Computed values

Q: What does RPA@r2SCAN give for CdAsP (C2)?
A: The formation energy per atom is -0.11 eV atom⁻¹.

Q: What does r²SCAN give for Mo4Ag3 (Fmmm, orthorhombic)?
A: The formation energy per atom is 0.48 eV atom⁻¹.

Task: estimate the MACE-MPA-0 (machine-learned potential) result for NbCrW4CN5 (Pm).
Answer: formation energy per atom -0.36 eV atom⁻¹

Q: What does GGA-PBEsol give for In4Se3 (Pnnm) (remark: doubtful: it includes the strain energy of another functional's geometry)?
A: The formation energy per atom is -0.40 eV atom⁻¹.

Q: What does WC give for Rb3K2LiAs2 (R-3m, rhombohedral) (remark: doubtful: it includes the strain energy of another functional's geometry)?
A: The formation energy per atom is -0.48 eV atom⁻¹.

Q: What does rSCAN give for Sr2GeS3 (C2/c, monoclinic) (remark: doubtful: it includes the strain energy of another functional's geometry)?
A: The formation energy per atom is -1.66 eV atom⁻¹.

Q: What does vdW-DF-cx give for Nb6Si2BC (C2/m, monoclinic) (remark: doubtful: it includes the strain energy of another functional's geometry)?
A: The formation energy per atom is -0.66 eV atom⁻¹.

Task: estimate the r2SCAN+SOC result for InGa6P7 (R3, rhombohedral) (remark: doubtful: it includes the strain energy of another functional's geometry).
Answer: formation energy per atom -0.50 eV atom⁻¹

Q: What does PET-OMat-S (machine-learned potential) give for Ni3CdAl2 (P4/mmm, tetragonal)?
A: The formation energy per atom is -0.45 eV atom⁻¹.

Task: estimate the GGA-PBEsol result for NbFeSb (P6_3mc, hexagonal).
Answer: formation energy per atom -0.21 eV atom⁻¹

Task: estimate the HSE result for ordered Sn0.25Ge0.75Te (Pmmm, orthorhombic) (remark: doubtful: it includes the strain energy of another functional's geometry).
Answer: formation energy per atom -0.07 eV atom⁻¹

Task: estimate the BEEF-vdW result for YSc2Hf3N6 (C2/m, monoclinic) (remark: doubtful: it includes the strain energy of another functional's geometry).
Answer: formation energy per atom -1.80 eV atom⁻¹

Task: estimate the r²SCAN result for SnGa2GeP4 (Fmm2, orthorhombic).
Answer: formation energy per atom -0.11 eV atom⁻¹

Q: What does SevenNet-0 (machine-learned potential) give for PbHg4Se2Te3 (C2/m, monoclinic)?
A: The formation energy per atom is -0.14 eV atom⁻¹.

Q: What does r2SCAN+rVV10 give for TiNb2WSe8 (Pmm2)?
A: The formation energy per atom is -0.93 eV atom⁻¹.

Task: estimate the r2SCAN-L result for CaTlO6I (P312, trigonal).
Answer: formation energy per atom -1.19 eV atom⁻¹

Task: estimate the GGA-PBEsol result for TiNb2Ru4Al (R-3m, rhombohedral) (50% unlike-species pairs, R-3m ordering).
Answer: formation energy per atom -0.55 eV atom⁻¹

Task: estimate the r2SCAN+D3(BJ) result for ordered WSe1.25Te0.75 (P3m1, trigonal).
Answer: formation energy per atom -0.39 eV atom⁻¹

Task: estimate the r2SCAN+rVV10 result for Bi3AsS3Te3 (Pm, monoclinic).
Answer: formation energy per atom -0.25 eV atom⁻¹

Task: estimate the r²SCAN result for La6GePb2 (Amm2, orthorhombic).
Answer: formation energy per atom -0.68 eV atom⁻¹

Q: What does PET-MAD-S 1.6 (machine-learned potential) give for Mg2ZnHgTe4 (Aem2, orthorhombic)?
A: The formation energy per atom is -0.74 eV atom⁻¹.

Q: What does GGA-PBEsol give for Pt3HgIn2 (P4/mmm)?
A: The formation energy per atom is -0.26 eV atom⁻¹.

Q: What does MACE-MPA-0 (machine-learned potential) give for BaNiGe3 (I4mm, tetragonal)?
A: The formation energy per atom is -0.45 eV atom⁻¹.

Q: What does DFT-LDA give for La2GeBr2 (P-3m1, trigonal)?
A: The formation energy per atom is -1.68 eV atom⁻¹.